First-principles data

Q: What does r²SCAN give for a mercury-for-gallium substitution (site 2 of 2) in In3Ga2As4Sb (space group R3m) (1 in 8)?
A: The lattice constant a is 4.256 Å, the lattice constant c is 52.88 Å, the mean distance from the doped site to its 4 nearest neighbours is 2.644 Å and the change in volume per atom is 0.626 %.